At the r2SCAN molecular dynamics level, the Si PKA in Si₃N₄ (silicon nitride) (β-Si₃N₄ type, single 81 eV recoil event from a site 4-fold coordinated by N, 182-atom simulation cell at 0 K, initial velocity along [-0.9 -0.1 1 -0.09], 56° from head-on with a bonded atom, N lying 3.0 Å along the initial line of flight and 1.3 Å off it) shows a recoil atom displacement after 3.35 fs of 0.77 Å, a recoil atom displacement after 4.82 fs of 1.10 Å, a recoil atom displacement after 7.38 fs of 1.64 Å, a recoil atom displacement after 11.22 fs of 2.38 Å, a recoil atom displacement after 16.23 fs of 3.24 Å and a recoil atom displacement after 24.22 fs of 4.52 Å. According to r2SCAN molecular dynamics, the Mg PKA in MgO (magnesium oxide) (space group Fm-3m) (39.1 eV PKA bonded to 6 O, 184-atom supercell, 0 K, recoil along [-0.03 0.87 1], 41° from the direction to a bonded neighbor, impact parameter 0.2 Å relative to the Mg atom 3.0 Å ahead, single trajectory) has a recoil atom displacement after 3.19 fs of 0.56 Å, a recoil atom displacement after 4.48 fs of 0.77 Å, a recoil atom displacement after 7.13 fs of 1.19 Å, a recoil atom displacement after 10.03 fs of 1.59 Å, a recoil atom displacement after 15.4 fs of 2.05 Å and a recoil atom displacement after 22.81 fs of 2.15 Å. According to r2SCAN molecular dynamics, the Si PKA in Si (silicon) (space group Fd-3m) (E_PKA = 20.6 eV, one run, T = 0 K, 144 atoms, CN = 4 (Si), initial velocity along [1 0.28 0.54], 26° off the PKA→bonded neighbor vector, impact parameter b = 1.0 Å to Si 2.1 Å ahead) has a recoil atom displacement after 36.37 fs of 2.53 Å, a recoil atom displacement after 56.44 fs of 2.85 Å and a recoil atom displacement after 83.03 fs of 2.78 Å.